1. H-terminated 4H-SiC(000-1) (one H per top C atom) after adsorption of 2.0 H per nm², reaction 1/2 H2(g) → H(surface), 0.98 nm² slab cell: (RPA+rSE)@PBEsol//r2SCAN+rVV10 (remark: r2SCAN+rVV10 missed its lab check on metals; a rebuilt layer, which a real surface needn't reach; on the hexagonally stacked one of this polytype's two terraces) mean reaction energy (from zero up to this coverage) 0.35 eV
2. Br-terminated Si(100)-(2×1), one Br per dimer atom, after substituting F for 1.7 Br per nm², reaction Br(surface) + 1/2 F2(g) → F(surface) + 1/2 Br2(g), 1.18 nm² slab cell: rev-vdW-DF2//r2SCAN+rVV10 (remark: r2SCAN+rVV10 missed its lab check on metals) mean reaction energy (from zero up to this coverage) -2.41 eV